DFT results

DFT-r2SCAN predicts that Pt2NiCu5 [R3m] has a lattice parameter a of 2.653 Å, a c-axis length of 49.74 Å, a D_calc of 12.60 g/cm^3, a ⟨d_NN⟩ of 2.530 Å and a closest atom–atom distance of 2.482 Å.
DFT-r2SCAN predicts that YTl2GaI6 [R3] has a lattice parameter a of 8.477 Å and a c-axis length of 21.37 Å.